Crystal; Symmetry; Case; Method; Result
Cu2Si2Y; I4/mmm, No. 139; -; BEEF-vdW; enthalpy of formation -0.57 eV atom⁻¹
MgSr5; P-62m, No. 189; -; r2SCAN; average volume per atom 49.3 Å³ per atom
Ba2LaS3; P-3m1, No. 164; -; PBEsol; enthalpy of formation -2.16 eV atom⁻¹
HfIn2Tl; I-4m2; -; OFR2; average volume per atom 22.1 Å³ per atom
Ag4S3Se3Zr2; Cm, No. 8; -; PBEsol; orientationally averaged effective hole mass (harmonic average) 0.528 m0
CdMg3O4; R-3m, No. 166; on the lattice of Mg3ZnO4; M06-SX; calculated band gap Eg 4.85 eV
Ga2Pd; Fm-3m, No. 225; -; MACE-MPA-0 (machine-learned potential); "G_VRH 13.91 GPa; Young's modulus E in the Hill approximation 39.33 GPa; C11 85.68 GPa; C12 71.19 GPa; C44 21.48 GPa; Hill-averaged Poisson ratio 0.414"
AgBr8CuGa2; C2, No. 5; -; PBEsol; average volume per atom 30.8 Å³ per atom